r²SCAN run on InPdZn₁₁ in C2/m finished: E_f = -0.1 eV/atom
r²SCAN run on CrO₁₂Pu₃Rb₂ in C2/m finished: E_f = -2.5 eV/atom
r²SCAN run on YAgOS in R-3m finished: E_f = -2.2 eV/atom
r²SCAN+rVV10 run on Br₆Li₂NaSc in C2 finished: E_f = -1.8 eV/atom
r²SCAN+U run on CeFeO₁₂W₃ in P-1 finished: E_f = -2.4 eV/atom
r²SCAN run on Ba₂BiKO₅ in Immm finished: E_f = -2.0 eV/atom
r²SCAN run on Ba₂Ga₃GeNi₄ in P-4m2 finished: E_f = -0.3 eV/atom
r²SCAN run on CaCoSi₂ in R-3m finished: E_f = -0.5 eV/atom
r²SCAN run on PSc₃ in Cmcm finished: E_f = -0.9 eV/atom
r²SCAN run on InIrO₆Sc in P-31c finished: E_f = -1.8 eV/atom
r²SCAN run on N₄Na₂PuTh in P2/m finished: E_f = -1.0 eV/atom
r²SCAN+rVV10 run on BCl₄Fr in Pmn2₁ finished: E_f = -1.6 eV/atom